formula & space group & case & method & remark & result & experiment \\
\hline
W$_3$Nb & P2/m & - & r²SCAN+rVV10 & - & density of states within about 0.2 eV of the Fermi level 0.345 states/eV per atom; mean Fermi velocity 8.059 10⁵ m/s & - \\
PtPdSi & I-4m2 & on the lattice of PtNiSi & revPBE & - & density of states within about 0.2 eV of the Fermi level 0.389 states/eV per atom; mean Fermi velocity 7.038 10⁵ m/s & - \\
rock salt hafnium nitride & - & -1.5% biaxial strain parallel to (001) & DFT (PBEsol) & - & density of states within about 0.2 eV of the Fermi level 0.293 states/eV per atom; mean Fermi velocity 11.09 10⁵ m/s; energy relative to the unstrained cell 12.49 meV/atom; mean in-plane stress, positive in tension -12.10 GPa & - \\
SnNiAg$_2$ & F$\bar{4}$3m & -1% strain applied along the [001] axis & LAK & - & density of states within about 0.2 eV of the Fermi level 0.377 states/eV per atom; mean Fermi velocity 8.930 10⁵ m/s & - \\
NiPt$_2$Co & R3m & - & rSCAN & - & density of states within about 0.2 eV of the Fermi level 0.962 states/eV per atom; mean Fermi velocity 4.073 10⁵ m/s; spin polarisation near the Fermi level -62.21 %; largest spin moment on one atom 2.046 μB & - \\
iron selenide & P6$_3$/mmc & - & r²SCAN+rVV10 & - & density of states within about 0.2 eV of the Fermi level 0.898 states/eV per atom; mean Fermi velocity 3.073 10⁵ m/s; spin polarisation near the Fermi level -42.65 %; largest spin moment on one atom 2.675 μB & - \\
AuPtCs$_2$O$_6$ & Fm$\bar{3}$m & - & revPBE & - & density of states within about 0.2 eV of the Fermi level 1.263 states/eV per atom & - \\
Mo$_3$WTaAs$_5$ & P3m1 & lattice parameters set to TaWMo$_3$P$_5$ values & DFT (PBEsol) & - & density of states within about 0.2 eV of the Fermi level 0.392 states/eV per atom & - \\
germanium & - & free-standing 2D crystal & DFT (PBE) & - & density of states within about 0.2 eV of the Fermi level 0.185 states/eV per atom & - \\
WNb$_3$S$_4$Se$_4$ & - & free-standing 2D crystal & DFT (PBE) & - & density of states within about 0.2 eV of the Fermi level 0.605 states/eV per atom & - \\
Co3Cu & Pmmm & - & DFT (PBEsol) & - & density of states within about 0.2 eV of the Fermi level 1.121 states/eV per atom; mean Fermi velocity 2.742 10⁵ m/s; spin polarisation near the Fermi level -72.42 %; largest spin moment on one atom 1.615 μB & - \\
L10 NiFe & P4/mmm & +1.5% uniaxial strain along [001] & DFT (PBE) & - & density of states within about 0.2 eV of the Fermi level 0.639 states/eV per atom; mean Fermi velocity 4.646 10⁵ m/s; spin polarisation near the Fermi level -44.47 %; largest spin moment on one atom 2.662 μB; energy relative to the unstrained cell 1.585 meV/atom; uniaxial stress, positive in tension 2.953 GPa & unstrained Fe0.5Ni0.5 (alloy, Fm-3m): ordered moment = 2.6 μB (for Fe, neutron diffraction and magnetometry) \\
MoW$_7$ & P$\bar{4}$m2 & +0.8% strain applied along the [001] axis & DFT (PBEsol) & - & density of states within about 0.2 eV of the Fermi level 0.330 states/eV per atom & - \\
AgScO$_3$ & Pm$\bar{3}$m & - & LAK & doubtful & density of states within about 0.2 eV of the Fermi level 0.283 states/eV per atom & - \\
ZrSi2 & Fm-3m & - & DFT (PBEsol) & - & density of states within about 0.2 eV of the Fermi level 0.938 states/eV per atom; mean Fermi velocity 4.642 10⁵ m/s & - \\
α-tin monoxide & P4/nmm & -1.2% biaxial strain parallel to (001) & r²SCAN+D3(BJ) & - & density of states within about 0.2 eV of the Fermi level 0.042 states/eV per atom; energy relative to the unstrained cell 3.396 meV/atom; mean in-plane stress, positive in tension -2.416 GPa & - \\
WTiSSe3 & P3m1 & -4.5% biaxial strain in the (0001) plane & DFT (PBEsol) & - & density of states within about 0.2 eV of the Fermi level 0.308 states/eV per atom & - \\
Ir$_4$ScGd & F$\bar{4}$3m & - & DFT (PBEsol) & - & density of states within about 0.2 eV of the Fermi level 0.642 states/eV per atom; spin polarisation near the Fermi level 2.79 %; largest spin moment on one atom 6.796 μB & - \\
Zr$_3$HfN$_4$ & Cmmm & -1.6% biaxial strain parallel to (010) & DFT (PBEsol) & - & density of states within about 0.2 eV of the Fermi level 0.309 states/eV per atom; energy relative to the unstrained cell 13.33 meV/atom; mean in-plane stress, positive in tension -12.00 GPa & - \\
CoTiSi$_4$ & Amm2 & - & r2SCAN meta-GGA & - & density of states within about 0.2 eV of the Fermi level 0.515 states/eV per atom & - \\
BAlAsSb & Pmm2 & +1% strain applied along the [010] axis & DFT (PBEsol) & - & density of states within about 0.2 eV of the Fermi level 0.069 states/eV per atom; energy relative to the unstrained cell 0.838 meV/atom; uniaxial stress, positive in tension 1.377 GPa & - \\
CsZrCl3 & P63/mmc & - & DFT (PBE) & - & density of states within about 0.2 eV of the Fermi level 0.451 states/eV per atom & - \\
CrSb & F-43m & at 10 GPa & DFT (PBEsol) & - & density of states within about 0.2 eV of the Fermi level 0.443 states/eV per atom; mean Fermi velocity 5.303 10⁵ m/s; spin polarisation near the Fermi level 86.60 %; largest spin moment on one atom 2.857 μB; enthalpy relative to the P63/mmc structure 1049 meV/atom & CrSb (NiAs type, P63/mmc) at ambient pressure: ordered moment = 2.8 μB (for Cr, neutron diffraction) \\
rock-salt TiN & Fm-3m & +1.6% biaxial strain in the (111) plane & SCAN & - & density of states within about 0.2 eV of the Fermi level 0.408 states/eV per atom; mean Fermi velocity 7.237 10⁵ m/s & - \\
Ir$_3$PtGe$_2$Si$_2$ & Amm2 & - & DFT (PBE) & - & density of states within about 0.2 eV of the Fermi level 0.506 states/eV per atom & - \\
Ti$_2$ZrN$_3$ & P$\bar{3}$m1 & at 7.5 GPa & r2SCAN meta-GGA & - & density of states within about 0.2 eV of the Fermi level 0.346 states/eV per atom & - \\
CoNiTe2 & P-3m1 & - & WC & - & density of states within about 0.2 eV of the Fermi level 0.791 states/eV per atom; mean Fermi velocity 3.342 10⁵ m/s & - \\
Pr3CdC & Pm-3m & - & DFT (PBE) & - & density of states within about 0.2 eV of the Fermi level 4.119 states/eV per atom; spin polarisation near the Fermi level 76.36 %; largest spin moment on one atom 1.973 μB & - \\
Ag3Co & Imm2 & on the lattice of Ru3Co & revTPSS & - & density of states within about 0.2 eV of the Fermi level 0.816 states/eV per atom; mean Fermi velocity 3.008 10⁵ m/s; spin polarisation near the Fermi level -65.88 %; largest spin moment on one atom 1.476 μB & - \\
TiSeTe & - & free-standing 2D crystal, lattice parameters set to MoSeTe values & DFT (PBE) & - & density of states within about 0.2 eV of the Fermi level 0.790 states/eV per atom & - \\
AuTe2I & Pmma & - & PBE+D3 & doubtful & density of states within about 0.2 eV of the Fermi level 0.114 states/eV per atom & - \\
ScHg3C & Pm-3m & - & DFT-LDA & - & density of states within about 0.2 eV of the Fermi level 0.551 states/eV per atom; shear modulus (Hill average) 14.36 GPa; Young's modulus (Hill average) 40.83 GPa; elastic constant C11 111.8 GPa; elastic constant C12 73.91 GPa; elastic constant C44 11.92 GPa & - \\